* metathesis reaction IrF6 + Zn(C2H5)2 → Ir(C2H5)F5 + Zn(C2H5)F in the gas phase: transition-state theory with Eckart tunneling on r²SCAN-D4//ωB97X-D3(BJ) (remark: not checked against measurements; in ωB97M-V at 300 °C it's limited by collisions, so only an upper bound; one step's saddle wasn't found in DFT; overstated, as the saddle lies below the reactants; the pair may be trapped as a complex; strong spin-orbit coupling is left out) log10 of the high-pressure-limit rate constant (cm³ molecule⁻¹ s⁻¹) at 100 °C -9.6, log10 of the high-pressure-limit rate constant (cm³ molecule⁻¹ s⁻¹) at 200 °C -9.6, log10 of the high-pressure-limit rate constant (cm³ molecule⁻¹ s⁻¹) at 300 °C -9.5, log10 of the high-pressure-limit rate constant (cm³ molecule⁻¹ s⁻¹) at 400 °C -9.5
* reaction of SiCl(CH3)3 with HCOOH to form Si(CH3)3(OCHO) and HCl in the gas phase: transition-state theory with Eckart tunneling on PBE0-D3(BJ)//ωB97X-D3(BJ) (remark: the same calculation in ωB97M-V missed its lab check on rates) log10 of the high-pressure-limit rate constant (cm³ molecule⁻¹ s⁻¹) at 100 °C -28.5, log10 of the high-pressure-limit rate constant (cm³ molecule⁻¹ s⁻¹) at 200 °C -25.7, log10 of the high-pressure-limit rate constant (cm³ molecule⁻¹ s⁻¹) at 300 °C -23.8, log10 of the high-pressure-limit rate constant (cm³ molecule⁻¹ s⁻¹) at 400 °C -22.5
* the gas-phase abstraction SiH(N(CH3)2)3 + H → Si(N(CH3)2)3 + H2: transition-state theory with Eckart tunneling on r²SCAN-D4//ωB97X-D3(BJ) (remark: part of the path wasn't followed, so the barrier may be higher) log10 of the high-pressure-limit rate constant (cm³ molecule⁻¹ s⁻¹) at 100 °C -8.7, log10 of the high-pressure-limit rate constant (cm³ molecule⁻¹ s⁻¹) at 200 °C -8.7, log10 of the high-pressure-limit rate constant (cm³ molecule⁻¹ s⁻¹) at 300 °C -8.8, log10 of the high-pressure-limit rate constant (cm³ molecule⁻¹ s⁻¹) at 400 °C -8.9
* gas-phase reaction Al(CH3CH(CH3)O)(CH3)2 + Si(NH2)(OSiH3)3 → Al(NHSi(OSiH3)3)(CH3CH(CH3)O)(CH3) + CH4, second reactant: a molecular model of an amino group on oxide; surface modeled: silicon oxynitride: transition-state theory with Eckart tunneling on ωB97M-V//ωB97X-D3(BJ) (remark: not checked against measurements; overstated, as the saddle lies below the reactants) log10 of the high-pressure-limit rate constant (cm³ molecule⁻¹ s⁻¹) at 100 °C -19.1, log10 of the high-pressure-limit rate constant (cm³ molecule⁻¹ s⁻¹) at 200 °C -19.0, log10 of the high-pressure-limit rate constant (cm³ molecule⁻¹ s⁻¹) at 300 °C -18.9, log10 of the high-pressure-limit rate constant (cm³ molecule⁻¹ s⁻¹) at 400 °C -18.8
* the gas-phase reaction Si(CH3)3(N(CH3)2) + Si(OH)(CH3)(OSiH3)2 → Si(CH3)(OSiH3)2(OSi(CH3)3) + HN(CH3)2, second reactant: a molecular model of a silanol beside a methyl; surface modeled: a low-k organosilicate: transition-state theory with Eckart tunneling on ωB97M-V//ωB97X-D3(BJ) (remark: not checked against measurements; part of the path wasn't followed, so the barrier may be higher) log10 of the high-pressure-limit rate constant (cm³ molecule⁻¹ s⁻¹) at 100 °C -21.6, log10 of the high-pressure-limit rate constant (cm³ molecule⁻¹ s⁻¹) at 200 °C -20.8, log10 of the high-pressure-limit rate constant (cm³ molecule⁻¹ s⁻¹) at 300 °C -20.3, log10 of the high-pressure-limit rate constant (cm³ molecule⁻¹ s⁻¹) at 400 °C -19.9
* the gas-phase reaction CH3CH2SH + Si(NH2)4 → NH3 + Si(NH2)3(SCH2CH3), second reactant: a molecular model of an amino group; surface modeled: silicon nitride: transition-state theory with Eckart tunneling on r²SCAN-D4//ωB97X-D3(BJ) (remark: not checked against measurements; part of the path wasn't followed, so the barrier may be higher) log10 of the high-pressure-limit rate constant (cm³ molecule⁻¹ s⁻¹) at 100 °C -25.2, log10 of the high-pressure-limit rate constant (cm³ molecule⁻¹ s⁻¹) at 200 °C -23.0, log10 of the high-pressure-limit rate constant (cm³ molecule⁻¹ s⁻¹) at 300 °C -21.6, log10 of the high-pressure-limit rate constant (cm³ molecule⁻¹ s⁻¹) at 400 °C -20.6
* gas-phase ligand exchange Zn(CH3)2 + Zn(C2H5)2 → Zn(C2H5)(CH3) + Zn(C2H5)(CH3): transition-state theory with Eckart tunneling on r²SCAN-D4//ωB97X-D3(BJ) (remark: not checked against measurements) log10 of the high-pressure-limit rate constant (cm³ molecule⁻¹ s⁻¹) at 100 °C -15.8, log10 of the high-pressure-limit rate constant (cm³ molecule⁻¹ s⁻¹) at 200 °C -15.6, log10 of the high-pressure-limit rate constant (cm³ molecule⁻¹ s⁻¹) at 300 °C -15.4, log10 of the high-pressure-limit rate constant (cm³ molecule⁻¹ s⁻¹) at 400 °C -15.2
* gas-phase reaction SiCl3(CH2CH2CH3) + Si(OH)(OSiH3)3 → Si(OSiH3)3(OSiCl2(CH2CH2CH3)) + HCl, second reactant: a molecular model of a lone silanol; surface modeled: silica: transition-state theory with Eckart tunneling on ωB97M-V//ωB97X-D3(BJ) (remark: not checked against measurements; part of the path wasn't followed, so the barrier may be higher) log10 of the high-pressure-limit rate constant (cm³ molecule⁻¹ s⁻¹) at 100 °C -25.3, log10 of the high-pressure-limit rate constant (cm³ molecule⁻¹ s⁻¹) at 200 °C -23.8, log10 of the high-pressure-limit rate constant (cm³ molecule⁻¹ s⁻¹) at 300 °C -22.7, log10 of the high-pressure-limit rate constant (cm³ molecule⁻¹ s⁻¹) at 400 °C -22.0
* gas-phase reaction HfCl4 + Si(OCH3)(OSiH3)3 → Hf(OSi(OSiH3)3)Cl3 + CH3Cl, second reactant: a molecular model of a methoxy group; surface modeled: silica: transition-state theory with Eckart tunneling on PBE0-D3(BJ)//ωB97X-D3(BJ) (remark: not checked against measurements; another of the model's groups binds in the highest saddle, which may lie too low) log10 of the high-pressure-limit rate constant (cm³ molecule⁻¹ s⁻¹) at 100 °C -37.9, log10 of the high-pressure-limit rate constant (cm³ molecule⁻¹ s⁻¹) at 200 °C -33.4, log10 of the high-pressure-limit rate constant (cm³ molecule⁻¹ s⁻¹) at 300 °C -30.4, log10 of the high-pressure-limit rate constant (cm³ molecule⁻¹ s⁻¹) at 400 °C -28.2
* oxidative addition reaction IrH(CO)3 + H2O → IrH2(OH)(CO)3 in the gas phase: transition-state theory with Eckart tunneling on ωB97M-V//ωB97X-D3(BJ) (remark: this method missed its lab check on rates; may be far slower at low pressure) log10 of the high-pressure-limit rate constant (cm³ molecule⁻¹ s⁻¹) at 100 °C -32.0, log10 of the high-pressure-limit rate constant (cm³ molecule⁻¹ s⁻¹) at 200 °C -28.2, log10 of the high-pressure-limit rate constant (cm³ molecule⁻¹ s⁻¹) at 300 °C -25.6, log10 of the high-pressure-limit rate constant (cm³ molecule⁻¹ s⁻¹) at 400 °C -23.7
* the gas-phase abstraction SiH2Cl2 + SiCl3 → SiH2Cl + SiCl4: transition-state theory with Eckart tunneling on PBE0-D3(BJ)//ωB97X-D3(BJ) log10 of the high-pressure-limit rate constant (cm³ molecule⁻¹ s⁻¹) at 100 °C -21.7, log10 of the high-pressure-limit rate constant (cm³ molecule⁻¹ s⁻¹) at 200 °C -20.0, log10 of the high-pressure-limit rate constant (cm³ molecule⁻¹ s⁻¹) at 300 °C -18.8, log10 of the high-pressure-limit rate constant (cm³ molecule⁻¹ s⁻¹) at 400 °C -18.0
* gas-phase reaction MoO2Br2 + HOSiH2OSiH2OH → MoO(OSiH2OSiH2OH)(OH)Br2, path: proton relay through the neighboring OH; second reactant: a molecular model of a pair of neighbouring silanols; surface modeled: silica: transition-state theory with Eckart tunneling on ωB97M-V//ωB97X-D3(BJ) (remark: not checked against measurements; the direct proton transfer may be lower) log10 of the high-pressure-limit rate constant (cm³ molecule⁻¹ s⁻¹) at 100 °C -23.5, log10 of the high-pressure-limit rate constant (cm³ molecule⁻¹ s⁻¹) at 200 °C -22.2, log10 of the high-pressure-limit rate constant (cm³ molecule⁻¹ s⁻¹) at 300 °C -21.4, log10 of the high-pressure-limit rate constant (cm³ molecule⁻¹ s⁻¹) at 400 °C -20.7
* addition reaction MoO2Cl2 + HCHO → Mo(HCOO)(OH)Cl2 in the gas phase: transition-state theory with Eckart tunneling on r²SCAN-D4//ωB97X-D3(BJ) (remark: not checked against measurements; needs a change of spin, so may be far slower; may be far slower at low pressure) log10 of the high-pressure-limit rate constant (cm³ molecule⁻¹ s⁻¹) for the singlet pathway at 100 °C -38.2, log10 of the high-pressure-limit rate constant (cm³ molecule⁻¹ s⁻¹) for the singlet pathway at 200 °C -33.7, log10 of the high-pressure-limit rate constant (cm³ molecule⁻¹ s⁻¹) for the singlet pathway at 300 °C -30.6, log10 of the high-pressure-limit rate constant (cm³ molecule⁻¹ s⁻¹) for the singlet pathway at 400 °C -28.3
* the gas-phase abstraction Al(C2H5)3 + OH → Al(CH3CH)(C2H5)2 + H2O: transition-state theory with Eckart tunneling on PBE0-D3(BJ)//ωB97X-D3(BJ) (remark: in ωB97M-V at 300 °C it's limited by collisions, so only an upper bound; overstated, as the saddle lies below the reactants; the pair may be trapped as a complex) log10 of the high-pressure-limit rate constant (cm³ molecule⁻¹ s⁻¹) at 100 °C -9.2, log10 of the high-pressure-limit rate constant (cm³ molecule⁻¹ s⁻¹) at 200 °C -9.2, log10 of the high-pressure-limit rate constant (cm³ molecule⁻¹ s⁻¹) at 300 °C -9.1, log10 of the high-pressure-limit rate constant (cm³ molecule⁻¹ s⁻¹) at 400 °C -9.1
* the gas-phase silylation NiCp2 + SiH4 → Ni(SiH3)Cp + CpH: transition-state theory with Eckart tunneling on ωB97M-V//ωB97X-D3(BJ) (remark: not checked against measurements) log10 of the high-pressure-limit rate constant (cm³ molecule⁻¹ s⁻¹) at 100 °C -36.2, log10 of the high-pressure-limit rate constant (cm³ molecule⁻¹ s⁻¹) at 200 °C -31.2, log10 of the high-pressure-limit rate constant (cm³ molecule⁻¹ s⁻¹) at 300 °C -27.8, log10 of the high-pressure-limit rate constant (cm³ molecule⁻¹ s⁻¹) at 400 °C -25.4
* addition reaction MoOF4 + H2O → Mo(OH)2F4 in the gas phase: transition-state theory with Eckart tunneling on r²SCAN-D4//ωB97X-D3(BJ) (remark: not checked against measurements; may be far slower at low pressure) log10 of the high-pressure-limit rate constant (cm³ molecule⁻¹ s⁻¹) at 100 °C -24.2, log10 of the high-pressure-limit rate constant (cm³ molecule⁻¹ s⁻¹) at 200 °C -22.0, log10 of the high-pressure-limit rate constant (cm³ molecule⁻¹ s⁻¹) at 300 °C -20.4, log10 of the high-pressure-limit rate constant (cm³ molecule⁻¹ s⁻¹) at 400 °C -19.3